Calculated properties

rhombohedral Sr<sub>4</sub>RhO<sub>6</sub>(02-21) surface (space group R-3c), outermost layer O (out of Sr<sub>2</sub>O<sub>2</sub>), subsurface O and Sr<sub>2</sub>Rh, from the bulk band edges | DFT-HSE06 | ionization potential 5.2 eV
orthorhombic magnesium chromate(VI) (MgCrO<sub>4</sub>) (space group Cmcm), (112) surface plane, outermost layer O, subsurface O, O and CrO, from the bulk band edges | DFT-r2SCAN | ionization potential 8.4 eV